At the r²SCAN level, Co3Fe2Ga in P-3m1 shows a density of states within about 0.4 eV of the Fermi level of 0.307 states/eV per atom, a spin polarisation near the Fermi level of 7.00 % and a largest spin moment on one atom of 3.052 μB.

At the PET-OMat-S (machine-learned potential) level, a Sn(Si) center in C2SiTi2W in P63/mmc (on 1 of 8 sublattice sites) shows a substitution energy of 0.49 eV.

According to HSE06, a V(Cl)⁰ center (site 2 of 2) in AlCl6Sc in R3 (32-atom supercell) has a theoretical widest gap near the Fermi level of 4.717 eV, a net spin moment of the cell of 1 μB and a largest spin moment on one atom of 0.469 μB.

According to HSE06, C2LuMn2 in Fddd has a density of states within about 0.4 eV of the Fermi level of 0.289 states/eV per atom.